Calculated properties

Q: What does DFT (LDA) give for IrSe2 (R-3m, rhombohedral) (remark: doubtful: the average over energy may be far from the value at the Fermi level itself, and can even change the other way)?
A: The electronic density of states near the Fermi level (within about 0.2 eV) is 0.808 states/eV per atom.